Calculated properties

## TaNbVN₃ (No. 156), under biaxial strain of +2.4% in the (0001) plane
DFT (PBE) results
lattice parameter a: 2.970 Å
lattice parameter c: 8.369 Å
density ρ: 9.525 g/cm³
mean nearest-neighbour (NN) spacing: 2.195 Å
minimum first-shell distance around Ta: 2.228 Å
longest Ta–X distance (X = first-shell neighbor): 2.239 Å

## InVCSn (No. 156), under an applied pressure of 0.5 GPa
DFT (PBE) results
lattice parameter a: 3.478 Å
lattice parameter c: 7.585 Å
density ρ: 6.195 g/cm³
mean nearest-neighbour (NN) spacing: 2.159 Å

## Cu₂ZrP₂ (No. 164)
DFT (PBEsol) results
lattice parameter a: 3.781 Å
lattice parameter c: 6.096 Å
density ρ: 6.166 g/cm³
mean nearest-neighbour (NN) spacing: 2.356 Å
minimum first-shell distance around Zr: 2.667 Å
longest Zr–X distance (X = first-shell neighbor): 2.667 Å

## HfSn₃O₈ (No. 6)
DFT (PBE) results
lattice parameter a: 5.923 Å
lattice parameter b: 3.995 Å
lattice parameter c: 9.522 Å
density ρ: 4.884 g/cm³
mean nearest-neighbour (NN) spacing: 1.996 Å
∠(a, c) of the conventional cell: 90.54 deg